Calculated properties

| Formula | Symmetry | Functional | Atomic volume [Å³/atom] |
|---|---|---|---|
| Pa3 Sb5 U1 | P6<sub>3</sub>/mcm, No. 193 | DFT-PBE | 26 |
| Al1 Cu4 F15 K4 | P4/m, No. 83 | DFT-r2SCAN | 13 |